Computed values

AlCo₃Ge₂ (space group P6/mmm, no. 191) by DFT-HSE06 => magnetic moment per atom 0.23 μB/atom
AgZrZn₂ (space group Amm2, no. 38) by BEEF-vdW => mean density of states in a window of roughly ±0.2 eV centred on EF 0.545 states/eV per atom, mean Fermi velocity ⟨vF⟩ 4.564 10⁵ m/s
MgZr (space group P4/nmm) by SCAN+rVV10 (remark: doubtful: it includes the strain energy of another functional's geometry) => ΔEf -0.02 eV per atom
AlNbO4 (space group F-43m) by DFT-PBEsol (remark: doubtful) => directionally averaged hole effective mass (harmonic mean) 2.350 m_e
B₂NAs (space group Pmn2₁, no. 31) by WC (remark: doubtful: it includes the strain energy of another functional's geometry) => ΔEf 0.00 eV per atom
Nb2MoRu (space group Fm-3m) by DFT-PBEsol => mean density of states in a window of roughly ±0.2 eV centred on EF 0.535 states/eV per atom, mean Fermi velocity ⟨vF⟩ 3.796 10⁵ m/s
CaCu₂P₄ (space group I4/mmm, no. 139) by DFT-PBEsol => calculated energy band gap 0.00 eV
Sc₄As₃Se (space group Pm-3m, no. 221) by DFT-r2SCAN => mean atomic volume 20.5 Å^3/atom